Crystal, Space group, Theory, Mean bond length at the Sn site for 6-fold coordination [Å]
Pb5SnS4Se2, Cmmm, GGA-PBEsol, 2.943
VSn3O8, Immm, GGA-PBE, 2.088
HfSnO4, P2/c, GGA-PBE, 2.097
Sn2Sb2Se2Te3, Cm, GGA-PBEsol, 3.037